DFT results

At the MS2 level, Au3 Cs1 Te2 in P3̄m1 shows a hole eff. mass (directional harmonic avg.) of 0.922 mₑ.

At the r²SCAN level, In2 N3 Sc1 in P3̄m1 ((0001) plane strained biaxially by -1.5%) (remark: without LO-TO splitting) shows a highest phonon wavenumber at q = 0 (without LO–TO splitting) of 622 1/cm.

According to HSE06, Br2 Fr3 H1 in P3̄m1 has a mean atomic volume of 47.0 Å3/atom.

According to TPSSh, Sn3Pb3S2Se4 in C2 (-0.5% biaxial strain in the (010) plane) (remark: doubtful: the run may have ended in a false, metastable or unconverged electronic or spin state) has a calculated direct gap Eg,dir of 0.193 eV.

According to PET-MAD-S 1.6 (machine-learned potential), Br6 Na1 Rb1 Te1 in P312 has a bulk elastic modulus of 9 GPa.

At the HSE06 level, NaClF in I4/mmm shows a calculated band-gap energy of 3.45 eV.

At the r2SCAN+D3(BJ) level, S4 V1 Zr1 in Cm (constrained to the ZrMoS₄ lattice) (remark: without LO-TO splitting) shows a highest phonon wavenumber at q = 0 (without LO–TO splitting) of 390 1/cm.

According to HSE06+D3(BJ), Br2 O1 S1 in P2₁/m has a calculated band-gap energy of 3.55 eV.

According to optB88-vdW, Ca1 H1 In1 Sn1 in P3m1 has a lowest optical phonon frequency at Γ (imaginary shown as negative) of 89.04 1/cm.

At the TASK level, Ba2SrB2O6 in R-3m shows a conduction-band effective mass of 0.63 mₑ.

According to GFN1-xTB (tight binding), Al3 As1 In1 P2 Sb1 in Amm2 (P = 1.5 GPa) has a lowest optical phonon frequency at Γ (imaginary shown as negative) of -84.18 1/cm.

At the PBEsol+DMFT level, MgCr2O5 in Cmcm (on the lattice of MgV2O5) shows a max. long-lived d moment (PM state) of 1.887 Bohr magnetons and a largest instantaneous d-shell moment m_inst of 2.322 Bohr magnetons.

At the r²SCAN level, aluminum in Cmcm shows a calculated band-gap energy of 0.00 eV. When Al (phase not stated) is measured, the band gap is 0 eV (a metal, no gap).

According to HSE06+D3(BJ), Se3 Ta1 Te1 W1 in P3m1 has a mean atomic volume of 20.7 Å3/atom.

According to HSE06, Ag1 Au1 S4 Y2 in Pm has a conduction-band effective mass of 0.34 mₑ.

According to HSE06, β-silicon nitride in P6₃/m (under uniaxial strain of +1% in the [0001] direction) has a calculated band-gap energy of 5.56 eV. In the lab, unstrained Si3N4 (amorphous) shows a band gap of 5.0 eV (approximate value).

According to PET-MAD-S 1.6+D3(BJ) (machine-learned potential), Au1 Ba2 P1 in R3̄m has an elastic stiffness constant C44 of 23.47 GPa, a Poisson's ratio (Hill) of 0.281, a longitudinal sound velocity vl (polycrystalline) of 3.175 km/s, a transverse acoustic velocity vT in polycrystalline form of 1.753 km/s and a θD from the mean sound velocity of 177.0 K.

According to r²SCAN, Mg1 Pd2 Sc1 Y1 in I4̄m2 has a mass density of 5.858 g cm⁻³, a mean nearest-neighbour (NN) spacing of 2.774 angstrom, a unit-cell edge length a of 4.169 angstrom, a lattice parameter c of 12.10 angstrom and a ⟨d⟩ from the Pd site to its 5 NNs of 2.684 angstrom.

According to r²SCAN, Hf2 In1 N1 in P6₃/mmc has a lowest optical phonon frequency at Γ (imaginary shown as negative) of 51.24 1/cm.

At the PBEsol level, Hg3 Pb1 S4 in I4̄2m shows a bulk elastic modulus of 53 GPa.

At the r²SCAN level, B1 O3 Sb1 Sr3 in P6₃/mmc (remark: without LO-TO splitting) shows a highest phonon wavenumber at q = 0 (without LO–TO splitting) of 1230 1/cm.

According to r2SCAN+D3(BJ), Ag2 Br2 Cl4 Hf1 in C2/m (remark: doubtful) has a hole eff. mass (directional harmonic avg.) of 1.559 mₑ.

At the PBEsol level, B1 Co2 Ga2 La1 in P4/mmm (shear strain of +2.25% between the [100] and [001] directions) shows a density of states N(E) averaged over approximately EF ± 0.2 eV of 0.563 states/eV per atom, a spin polarization near the Fermi level of 24.94 %, a highest spin magnetic moment among all atomic sites of 0.646 Bohr magnetons, an E_strain of 2.115 meV atom⁻¹ and a shear stress component of 2.050 GPa.

According to r²SCAN, In3Se in R-3m has a phonon resistivity ρph perpendicular to c at T = 300 K of 28.75 μΩ cm, a c-axis resistivity due to electron-phonon scattering at 300 K of 30.96 μΩ cm, an EPC constant λ of 0.819 and a conduction-electron mean free path at 300 K of 5.714 nm.